First-principles data

ZnAsP (I2<sub>1</sub>2<sub>1</sub>2<sub>1</sub>, No. 24) was studied in DFT (r2SCAN), where its calculated density equals 4.757 g/cm³, its mean NN distance equals 2.355 angstrom, its unit cell dimension a equals 4.296 angstrom, its unit-cell parameter b equals 7.183 angstrom, its lattice parameter c equals 7.750 angstrom and its mean bond length between the Zn site and its 4 nearest neighbours equals 2.503 angstrom.
In<sub>2</sub>Fe<sub>5</sub>Cr (I4/mmm, No. 139) was studied in DFT (PBEsol), where its calculated density equals 8.823 g/cm³, its mean NN distance equals 2.487 angstrom, its unit cell dimension a equals 4.251 angstrom and its mean bond length between the In site and its 14 nearest neighbours equals 2.841 angstrom.
Experiment gives Mo (bc cubic, Im-3m) a density of 10.2 g/cm³ (293 K). Mo (P6/mmm) was studied in DFT (r2SCAN), where its calculated density equals 9.967 g/cm³, its mean NN distance equals 2.541 angstrom, its unit cell dimension a equals 4.668 angstrom, its lattice parameter c equals 2.541 angstrom and its mean first-shell distance ⟨R⟩ for the Mo site equals 2.859 angstrom.
Within DFT (r2SCAN), BaNi2Ga (P63/mmc) is found to have a calculated density of 6.467 g/cm³, a mean NN distance of 2.573 angstrom, a unit cell dimension a of 4.185 angstrom, a lattice parameter c of 10.98 angstrom and a mean bond length between the Ba site and its 14 nearest neighbours of 3.483 angstrom.
SnAg<sub>4</sub>Sr (F-43m, No. 216) was studied in DFT (PBEsol), where its calculated density equals 8.534 g/cm³, its mean NN distance equals 2.959 angstrom, its unit cell dimension a equals 7.918 angstrom and its mean bond length between the Ag site and its 6 nearest neighbours equals 2.799 angstrom.
BiIn<sub>2</sub>Se (R-3m, No. 166) was studied in DFT (r2SCAN), where its calculated density equals 7.704 g/cm³, its mean NN distance equals 3.007 angstrom, its unit cell dimension a equals 4.240 angstrom, its lattice parameter c equals 21.50 angstrom and its mean bond length between the Se site and its 6 nearest neighbours equals 2.980 angstrom.
Measurements on Lu2O2S (P-3m1) find a density of 8.9 g/cm³ and a = 3.709, c = 6.486 Å (La2O3 type). Within DFT (PBEsol), Lu<sub>2</sub>O<sub>2</sub>S (P-3m1, No. 164) is found to have a calculated density of 9.089 g/cm³, a mean NN distance of 2.320 angstrom, a unit cell dimension a of 3.684 angstrom, a lattice parameter c of 6.436 angstrom and a mean bond length between the Lu site and its 4 nearest neighbours of 2.211 angstrom.
V<sub>3</sub>ZrC<sub>2</sub>N<sub>2</sub> (P-6m2, No. 187) was studied in DFT (PBEsol), where its calculated density equals 6.310 g/cm³, its mean NN distance equals 2.116 angstrom, its unit cell dimension a equals 2.906 angstrom, its lattice parameter c equals 10.65 angstrom and its mean bond length between the Zr site and its 6 nearest neighbours equals 2.263 angstrom.
Within DFT (r2SCAN), Ta<sub>2</sub>HfSiC<sub>4</sub> (R3m, No. 160) is found to have a calculated density of 11.82 g/cm³, a mean NN distance of 2.174 angstrom, a unit cell dimension a of 3.129 angstrom, a lattice parameter c of 30.64 angstrom and a mean bond length between the Hf site and its 6 nearest neighbours of 2.278 angstrom.
Within DFT (r2SCAN), AgGaSO (Pc) (P1 order with 50% unlike pairs) is found to have a calculated density of 5.449 g/cm³, a mean NN distance of 2.083 angstrom, a unit cell dimension a of 6.092 angstrom, a unit-cell parameter b of 7.669 angstrom, a lattice parameter c of 5.955 angstrom and an angle β between the conventional lattice vectors a and c of 98.64 degrees.
Within DFT (r2SCAN), SrBaSe2O8 (P-3m1, No. 164) is found to have a calculated density of 3.783 g/cm³, a mean NN distance of 1.816 angstrom, a unit cell dimension a of 5.672 angstrom, a lattice parameter c of 8.050 angstrom and a mean bond length between the Se site and its 4 nearest neighbours of 1.650 angstrom.
Within DFT (r2SCAN), Cu4ZnGa3 (R-3m) is found to have a calculated density of 8.410 g/cm³, a mean NN distance of 2.545 angstrom, a unit cell dimension a of 4.198 angstrom, a lattice parameter c of 20.52 angstrom and a mean first-shell distance ⟨R⟩ for the Cu site of 2.676 angstrom.
TaB<sub>12</sub> (Fm-3m, No. 225) was studied in DFT (r2SCAN), where its calculated density equals 5.248 g/cm³, its mean NN distance equals 1.738 angstrom, its unit cell dimension a equals 7.326 angstrom and its mean bond length between the Ta site and its 24 nearest neighbours equals 2.719 angstrom.
Within DFT (PBEsol), AlHgSbSe (R3m, No. 160) is found to have a calculated density of 6.136 g/cm³, a mean NN distance of 2.549 angstrom, a unit cell dimension a of 4.360 angstrom, a lattice parameter c of 21.12 angstrom and a mean bond length between the Hg site and its 4 nearest neighbours of 2.729 angstrom.
Sb<sub>2</sub>GaPAs<sub>2</sub> (Imm2, No. 44) was studied in DFT (PBEsol), where its calculated density equals 5.609 g/cm³, its mean NN distance equals 2.495 angstrom, its unit cell dimension a equals 3.962 angstrom, its unit-cell parameter b equals 16.12 angstrom, its lattice parameter c equals 4.581 angstrom and its mean bond length between the Sb site and its 4 nearest neighbours equals 2.793 angstrom.
Within hybrid DFT (HSE06), PbPdHf (F-43m, No. 216) is found to have a calculated density of 12.47 g/cm³, a mean NN distance of 2.771 angstrom, a unit cell dimension a of 6.400 angstrom and a mean bond length between the Hf site and its 4 nearest neighbours of 2.771 angstrom.